First-principles data

At the r2SCAN level, TiNbN2 (R-3m) shows a bulk modulus of 311 GPa.

At the r2SCAN level, thulium(III) sulfide (Tm2S3) (P2/m, #10) shows a bulk modulus of 37 GPa.